Calculations on interstitial hydrogen in amorphous indium gallium zinc oxide (In:Ga:Zn = 3:1:2) (charge +1, hydroxyl O bonded to Zn at 2.02 Å and In at 2.13 and 2.38 Å, next O at 2.47 Å from H) with DFT-r2SCAN (remark: a learned potential made the glass; this method's wavenumbers just missed their lab check) yield a harmonic vibrational frequency of the O-H stretch of 3684 cm⁻¹, an O–H bond distance of 0.970 Å and a QB(H) of 0.60 e.

Calculations on interstitial H in amorphous Ga-Zn oxide (Ga:Zn = 1:5) (charge +1, as a hydroxyl whose O is bonded to Zn at 1.97 Å, Zn at 1.98 Å, Zn at 2.46 Å, with the next O 1.92 Å from H) with DFT-r2SCAN (remark: a learned potential made the glass; this method's wavenumbers just missed their lab check) yield a harmonic vibrational frequency of the O-H stretch of 3598 cm⁻¹, an O–H bond distance of 0.971 Å and a QB(H) of 0.57 e.

Calculations on interstitial H in amorphous In-Ga-Zn oxide (In:Ga:Zn = 1:4:1) (charge +1, as a hydroxyl whose O is bonded to Ga at 1.86 Å, Zn at 2.02 Å, with the next O 2.13 Å from H) with DFT-r2SCAN (remark: a learned potential made the glass; this method's wavenumbers just missed their lab check) yield a harmonic vibrational frequency of the O-H stretch of 3673 cm⁻¹, an O–H bond distance of 0.969 Å and a QB(H) of 0.58 e.

Calculations on interstitial hydrogen in amorphous indium gallium zinc oxide (In:Ga:Zn = 4:2:3) (charge +1, hydroxyl O bonded to Zn at 2.00 Å and In at 2.13 and 2.22 Å, next O at 1.51 Å from H) with DFT-r2SCAN (remark: a learned potential made the glass; this method's wavenumbers just missed their lab check) yield a harmonic vibrational frequency of the O-H stretch of 2514 cm⁻¹, an O–H bond distance of 1.026 Å and a QB(H) of 0.63 e.

Calculations on interstitial H in amorphous In-Ga-Sn-Zn oxide (In:Ga:Sn:Zn = 2:1:1:2) (charge -1, hydroxyl O bonded to Zn at 1.90 Å and In at 2.26 and 2.27 Å, next O at 1.47 Å from H) with DFT-r2SCAN (remark: a learned potential made the glass; this method's wavenumbers just missed their lab check) yield a harmonic vibrational frequency of the O-H stretch of 2199 cm⁻¹, an O–H bond distance of 1.045 Å and a QB(H) of 0.63 e.

With DFT-r2SCAN, we obtain for interstitial H in amorphous In-Ga-Zn oxide (In:Ga:Zn = 3:2:1) (charge -1, as a hydroxyl whose O is bonded to In at 2.21 Å, In at 2.22 Å, In at 2.55 Å, with the next O 2.38 Å from H) (remark: a learned potential made the glass; this method's wavenumbers just missed their lab check) a harmonic vibrational frequency of the O-H stretch of 3681 cm⁻¹, an O–H bond distance of 0.969 Å and a QB(H) of 0.55 e.

Calculations on H interstitial in an amorphous Sn-Zn mixed oxide (Sn:Zn = 1:2 by moles of metal) (q = -1, hydroxyl site: O coordinated by Zn (1.94 Å), Zn (1.98 Å), next O 1.82 Å away from H) with DFT-r2SCAN (remark: a learned potential made the glass; this method's wavenumbers just missed their lab check) yield a harmonic vibrational frequency of the O-H stretch of 3452 cm⁻¹, an O–H bond distance of 0.978 Å and a QB(H) of 0.59 e.

Calculations on H_i in a-In2O3 (-1 charge state, OH with O bonded to In×3 (2.19/2.34/2.37 Å), d(H···O) = 1.81 Å to the next O) with DFT-r2SCAN (remark: a learned potential made the glass; this method's wavenumbers just missed their lab check) yield a harmonic vibrational frequency of the O-H stretch of 3216 cm⁻¹, an O–H bond distance of 0.992 Å and a QB(H) of 0.62 e.

Calculations on interstitial H in amorphous In-Ga-Zn oxide (In:Ga:Zn = 5:1:6) (charge +1, as a hydroxyl whose O is bonded to In at 2.24 Å, In at 2.25 Å, Zn at 2.27 Å, with the next O 2.44 Å from H) with DFT-r2SCAN (remark: a learned potential made the glass; this method's wavenumbers just missed their lab check) yield a harmonic vibrational frequency of the O-H stretch of 3677 cm⁻¹, an O–H bond distance of 0.970 Å and a QB(H) of 0.56 e.

Calculations on H interstitial in an amorphous In-Ga mixed oxide (In:Ga = 3:1 by moles of metal) (+1 charge state, OH with O bonded to In×3 (2.25/2.25/2.63 Å), d(H···O) = 2.11 Å to the next O) with DFT-r2SCAN (remark: a learned potential made the glass; this method's wavenumbers just missed their lab check) yield a harmonic vibrational frequency of the O-H stretch of 3607 cm⁻¹, an O–H bond distance of 0.972 Å and a QB(H) of 0.57 e.

Calculations on H_i in a-Ga2O3 (q = -1, hydroxyl site: O coordinated by Ga (1.91 Å), Ga (2.00 Å), next O 2.44 Å away from H) with DFT-r2SCAN (remark: a learned potential made the glass; this method's wavenumbers just missed their lab check) yield a harmonic vibrational frequency of the O-H stretch of 3787 cm⁻¹, an O–H bond distance of 0.963 Å and a QB(H) of 0.59 e.

With DFT-r2SCAN, we obtain for interstitial hydrogen in amorphous indium gallium zinc oxide (In:Ga:Zn = 2:1:1) (-1 charge state, OH with O bonded to In×3 (2.24/2.39/2.44 Å), d(H···O) = 1.76 Å to the next O) (remark: a learned potential made the glass; this method's wavenumbers just missed their lab check) a harmonic vibrational frequency of the O-H stretch of 3150 cm⁻¹, an O–H bond distance of 0.993 Å and a QB(H) of 0.60 e.

Calculations on interstitial H in amorphous In-Ga-Sn oxide (In:Ga:Sn = 4:1:1) (charge -1, as a hydroxyl whose O is bonded to In at 2.19 Å, Sn at 2.19 Å, with the next O 1.62 Å from H) with DFT-r2SCAN (remark: a learned potential made the glass; this method's wavenumbers just missed their lab check) yield a harmonic vibrational frequency of the O-H stretch of 3081 cm⁻¹, an O–H bond distance of 0.996 Å and a QB(H) of 0.62 e.

With DFT-r2SCAN, we obtain for interstitial hydrogen in amorphous indium gallium zinc oxide (In:Ga:Zn = 2:1:3) (charge +1, hydroxyl O bonded to Zn at 2.01 and 2.06 Å and In at 2.14 Å, next O at 1.66 Å from H) (remark: a learned potential made the glass; this method's wavenumbers just missed their lab check) a harmonic vibrational frequency of the O-H stretch of 2998 cm⁻¹, an O–H bond distance of 1.002 Å and a QB(H) of 0.63 e.

With DFT-r2SCAN, we obtain for H interstitial in an amorphous In-Zn mixed oxide (In:Zn = 1:3 by moles of metal) (charge -1, hydroxyl O bonded to Zn at 1.94 and 2.07 Å and In at 2.38 Å, next O at 2.82 Å from H) (remark: a learned potential made the glass; this method's wavenumbers just missed their lab check) a harmonic vibrational frequency of the O-H stretch of 3504 cm⁻¹, an O–H bond distance of 0.973 Å and a QB(H) of 0.53 e.

With DFT-r2SCAN, we obtain for interstitial H in amorphous Ga-Zn oxide (Ga:Zn = 5:1) (charge +1, as a hydroxyl whose O is bonded to Ga at 1.86 Å, Ga at 1.97 Å, with the next O 1.5 Å from H) (remark: a learned potential made the glass; this method's wavenumbers just missed their lab check) a harmonic vibrational frequency of the O-H stretch of 2539 cm⁻¹, an O–H bond distance of 1.026 Å and a QB(H) of 0.65 e.

With DFT-r2SCAN, we obtain for interstitial hydrogen in amorphous indium gallium zinc oxide (In:Ga:Zn = 1:3:6) (charge +1, hydroxyl O bonded to Zn at 2.03 and 2.17 Å and In at 2.28 Å, next O at 1.86 Å from H) (remark: a learned potential made the glass; this method's wavenumbers just missed their lab check) a harmonic vibrational frequency of the O-H stretch of 3318 cm⁻¹, an O–H bond distance of 0.987 Å and a QB(H) of 0.61 e.

With DFT-r2SCAN, we obtain for a-InGaZnO4 (cooled at 3 K/ps) with interstitial H (charge +1, hydroxyl O bonded to Zn at 1.97 and 2.05 Å and In at 2.23 Å, next O at 1.77 Å from H) (remark: a learned potential made the glass; this method's wavenumbers just missed their lab check) a harmonic vibrational frequency of the O-H stretch of 3271 cm⁻¹, an O–H bond distance of 0.988 Å and a QB(H) of 0.59 e.

Calculations on H interstitial in an amorphous In-Zn mixed oxide (In:Zn = 2:1 by moles of metal) (q = -1, hydroxyl site: O coordinated by In (2.17 Å), In (2.23 Å), next O 1.79 Å away from H) with DFT-r2SCAN (remark: a learned potential made the glass; this method's wavenumbers just missed their lab check) yield a harmonic vibrational frequency of the O-H stretch of 3299 cm⁻¹, an O–H bond distance of 0.986 Å and a QB(H) of 0.60 e.

Calculations on interstitial hydrogen in amorphous indium gallium zinc oxide (In:Ga:Zn = 5:1:3) (-1 charge state, OH with O bonded to Zn×3 (2.00/2.11/2.16 Å), d(H···O) = 1.78 Å to the next O) with DFT-r2SCAN (remark: a learned potential made the glass; this method's wavenumbers just missed their lab check) yield a harmonic vibrational frequency of the O-H stretch of 3220 cm⁻¹, an O–H bond distance of 0.991 Å and a QB(H) of 0.60 e.

With DFT-r2SCAN, we obtain for interstitial hydrogen in amorphous indium gallium zinc oxide (In:Ga:Zn = 1:3:2) (defect charge -1, hydroxyl bridging Zn and Ga via its O, with bonds of 1.99 and 2.10 Å respectively, H to next O 1.85 Å) (remark: a learned potential made the glass; this method's wavenumbers just missed their lab check) a harmonic vibrational frequency of the O-H stretch of 3396 cm⁻¹, an O–H bond distance of 0.981 Å and a QB(H) of 0.58 e.

Calculations on H interstitial in an amorphous In-Zn mixed oxide (In:Zn = 1:5 by moles of metal) (+1 charge state, OH with O bonded to Zn×3 (1.99/2.03/2.15 Å), d(H···O) = 2.48 Å to the next O) with DFT-r2SCAN (remark: a learned potential made the glass; this method's wavenumbers just missed their lab check) yield a harmonic vibrational frequency of the O-H stretch of 3713 cm⁻¹, an O–H bond distance of 0.967 Å and a QB(H) of 0.53 e.

Calculations on interstitial hydrogen in amorphous indium gallium zinc oxide (In:Ga:Zn = 2:3:1) (charge +1, hydroxyl O bonded to Zn at 2.08 Å and In at 2.23 and 2.28 Å, next O at 2.18 Å from H) with DFT-r2SCAN (remark: a learned potential made the glass; this method's wavenumbers just missed their lab check) yield a harmonic vibrational frequency of the O-H stretch of 3626 cm⁻¹, an O–H bond distance of 0.973 Å and a QB(H) of 0.61 e.

Calculations on H interstitial in an amorphous In-Zn mixed oxide (In:Zn = 1:1 by moles of metal) (total charge +1, hydroxyl with metal–O distances 2.02 Å (Zn), 2.21 Å (In), 2.27 Å (Zn), H lying 1.66 Å from the nearest other O) with DFT-r2SCAN (remark: a learned potential made the glass; this method's wavenumbers just missed their lab check) yield a harmonic vibrational frequency of the O-H stretch of 3174 cm⁻¹, an O–H bond distance of 0.990 Å and a QB(H) of 0.59 e.